Computed values

| Formula | Symmetry | Case | Method | Remark | Result | lab value |
|---|---|---|---|---|---|---|
| MnTiP<sub>2</sub> | P-3m1 | - | RPBE | - | electronic DOS in a window of about ±0.4 eV centered on the Fermi energy 0.692 states/eV per atom; spin polarisation near the Fermi level -12.67 %; max. atomic spin moment m<sub>s</sub> 2.393 Bohr magnetons | - |
| trirutile MgSb<sub>2</sub>O<sub>6</sub> | - | Cl<sub>O</sub> (site 1 of 2), 1 of 24 replaced | SevenNet-0 (machine-learned potential) | - | energy of substitution 3.29 eV | - |
| rock-salt ScN | Fm-3m | neutral Sc vacancy, 32-atom cell, Sc-rich | PBEsol | - | defect formation energy 9.64 eV | - |
| ordered Mg<sub>0.25</sub>Cd<sub>0.25</sub>Zn<sub>0.5</sub>S | P3m1 | - | HSE06@PBE | - | calculated electronic band gap 2.61 eV | - |
| Ta<sub>2</sub>VC<sub>3</sub> (100) surface | Immm | 9.2 Å slab | r²SCAN | - | E<sub>surf</sub> 3.34 J/m2 | - |
| Bi<sub>2</sub>OS<sub>2</sub> | - | isolated sheet | r²SCAN | - | VBM depth below vacuum 5.15 eV | - |
| ordered AlTe<sub>0.5</sub>Se<sub>0.5</sub> | - | isolated sheet | PBEsol | doubtful | conduction band minimum below the vacuum level 3.73 eV | - |
| Ta3Sb | Pm-3n | - | PBEsol | - | electronic DOS in a window of about ±0.4 eV centered on the Fermi energy 0.475 states/eV per atom | - |
| Zr<sub>2</sub>CO | P4/mmm | - | r²SCAN | - | lattice parameter a 3.287 Å; cell length c 4.632 Å | - |
| RbCl (110) surface | Pm-3m | 11.0 Å slab | HSE06@PBE | - | VBM depth below vacuum 6.49 eV | - |
| CuAlTe<sub>2</sub> (11-20) surface | R-3m | 5.9 Å slab | PBEsol | - | E<sub>surf</sub> 0.64 J/m2 | - |
| rock-salt TaC | Fm-3m | neutral H interstitial, 32-atom cell, Ta-rich | r²SCAN | doubtful: it includes the strain energy of another functional's geometry | defect formation energy 2.05 eV | - |
| Al<sub>2</sub>CTe (11-20) surface | R3m | 7.3 Å slab | PBEsol | doubtful: it includes the strain energy of another functional's geometry | E<sub>surf</sub> 0.60 J/m2 | - |
| CdI2-type PtSe<sub>2</sub> | - | isolated sheet, 1 monolayer | PET-OMAD-S (machine-learned potential) | doubtful: it includes the strain energy of another functional's geometry | E<sub>f</sub> -0.37 eV atom⁻¹ | - |
| ordered Ge<sub>0.1</sub>Si<sub>0.9</sub> | I-4m2 | Ge<sub>Si</sub><sup>0</sup> (site 4 of 5), in the germanium-rich limit, using a cell of 50 atoms | PBE | doubtful: it includes the strain energy of another functional's geometry | defect formation energy 0.12 eV | - |
| Ni<sub>6</sub>CuInAu<sub>4</sub> | Pmm2 | - | r²SCAN | doubtful: it includes the strain energy of another functional's geometry | E<sub>f</sub> 0.13 eV atom⁻¹ | - |
| MoTeSe | C2/m | sheet, 2 layers | LDA | doubtful | electron effective mass m* 0.60 m₀ | - |
| ordered Cd<sub>0.5</sub>Hg<sub>0.5</sub>S<sub>0.5</sub>Te<sub>0.5</sub> (11-20) surface | P3m1 | 4.4 Å slab | r2SCAN+D3(BJ) | - | VBM depth below vacuum 5.77 eV | - |
| NbW<sub>2</sub>MoSe<sub>8</sub> | Pmm2 | P<sub>Se</sub> (site 1 of 4), 1 of 16 replaced | r2SCAN+D3(BJ) | - | lattice parameter a 3.346 Å; lattice parameter b 12.76 Å; cell length c 5.794 Å; average distance from the dopant site to its 3 nearest neighbors 2.403 Å; relative change in mean atomic volume -0.852 % | - |
| ordered W<sub>0.5</sub>Mo<sub>0.5</sub>SiC<sub>2</sub> | P3m1 | Ga<sub>Si</sub> (site 1 of 2), 1 of 8 replaced | PBEsol | - | energy of substitution 1.71 eV | - |
| ordered In<sub>0.5</sub>Ga<sub>0.5</sub>Se | P-3m1 | isolated sheet, 3-layer slab | r2SCAN+D3(BJ) | doubtful | VBM depth below vacuum 5.63 eV | - |
| Cu2As | P4/nmm | (001) surface, 11.9 Å film | revPBE | doubtful: it includes the strain energy of another functional's geometry | E<sub>surf</sub> 0.60 J/m2 | - |
| chalcopyrite CuGaSe<sub>2</sub> (110) surface | I-42d | 10.0 Å slab | PBE | - | conduction band minimum below the vacuum level 4.25 eV | CuGaSe2 (I-42d): electron affinity 4 eV |
| Co (001) surface | Fm-3m | 15.6 Å slab | PBEsol | - | E<sub>surf</sub> 2.92 J/m2 | Co (Fm-3m): mean surface energy 1.95 J/m² (solid-vapour, near melting point) |
| CoNiCu | P3m1 | - | PBEsol | - | net magnetic moment μ 0.70 μB per atom | - |
| Co3Sn2S2 | R-3m | neutral Sn-on-Co antisite, 28-atom cell, from the pure elements | PET-OMat-S (machine-learned potential) | - | defect formation energy 3.35 eV | - |
| Ta4NbC5 | I4/mmm | - | SevenNet-l3i5 (machine-learned potential) | - | E<sub>f</sub> -0.61 eV atom⁻¹ | - |
| wurtzite CdTe (11-20) surface | - | 9.2 Å slab | PBE0@PBE | - | VBM depth below vacuum 6.24 eV | CdTe (F-43m): ionisation energy 5.8 eV |
| ScIn<sub>2</sub>AlGa<sub>2</sub>N<sub>6</sub> | Cm | - | PET-OMat-S (machine-learned potential) | - | volume per atom 13.4 Å^3/atom | - |
| ordered TiTa<sub>0.5</sub>Nb<sub>0.5</sub>VN<sub>3</sub> | C2 | - | r²SCAN | - | volume per atom 9.7 Å^3/atom | - |
| AlIn3GaP5 | Pm | - | r2SCAN+D3(BJ)-ATM | - | hole conductivity effective mass (directional harmonic mean) 0.240 m₀ | - |
| YF<sub>3</sub> (10-10) surface | P-3m1 | 13.6 Å slab | PBE | - | E<sub>surf</sub> 0.35 J/m2 | - |